Formula; Symmetry; Theory; Result
CaMg₂WN₄; Pmn2₁, #31; r2SCAN meta-GGA; "rms displacement at 298 K (Ca, a) 0.076 Å; rms displacement at 298 K (Ca, b) 0.089 Å; rms displacement at 298 K (Ca, c) 0.092 Å; rms displacement at 298 K (Mg, a) 0.077 Å; rms displacement at 298 K (Mg, b) 0.077 Å; rms displacement at 298 K (Mg, c) 0.084 Å"
AlWO4; Cmmm; r²SCAN+U; "rms displacement at 298 K (O, a) 0.067 Å; rms displacement at 298 K (O, b) 0.070 Å; rms displacement at 298 K (O, c) 0.063 Å"